Simulation summary

| compound | symmetry | theory | polycrystalline transverse sound velocity [km/s] | θ_D from the mean sound velocity [K] |
|---|---|---|---|---|
| Bi3C2SbY8 | Amm2 | MACE-MPA-0 (machine-learned potential) | 1.719 | 193.1 |
| Al4AsInP4 | Imm2 | PET-OMat-S (machine-learned potential) | 3.642 | 428.2 |
| Ba4OS3 | P-43m | BEEF-vdW | 1.179 | 117.6 |
| CsH4PdRb | P-4n2 | SevenNet-l3i5 (machine-learned potential) | 1.072 | 124.6 |